DFT results

At the CHGNet 0.3.0+D3(BJ) (machine-learned potential) level, orthorhombic W3MoSe8 (Pmm2) (under biaxial strain of +1% in the (010) plane) shows a strain energy per atom of 2.267 meV per atom and a direction-averaged in-plane stress σip (positive for tension) of 1.762 GPa. At the DFT-PBEsol level, tetragonal Fe2PtNi5 (P4/mmm) shows a lattice parameter a of 3.574 Å, a lattice parameter c of 7.068 Å, a crystallographic density Dx of 11.04 g/cm^3 and an average nearest-neighbor distance of 2.478 Å.